{"formula": "AgMgSn", "sg": "F-43m, #216", "xc": "r2SCAN meta-GGA", "ρ [g/cm3]": 6.13, "formation energy ΔEcp relative to the most competing phases [meV atom⁻¹]": -8, "cohesive energy of the solid [eV/atom]": 2.77, "N(EF) [per eV per atom]": 0.34}